First-principles data

Crystal, Symmetry, Case, Theory, Remark, Principal ²⁷Al hyperfine coupling of smallest magnitude [MHz], Intermediate-magnitude principal component of A(²⁷Al) [MHz], Largest-magnitude principal component of A(²⁷Al) [MHz]
alpha-Al2O3, R-3c, "La on Al's site next to a vacancy of O, charge -1, spin 1/2, about C1 symmetry, nucleus: Al with 5 O at 1.87 to 2.06 Å, 2.96 Å from the atom with the most spin", HSE, the isotropic part lacks core polarization, -42.3, -45.9, -49.1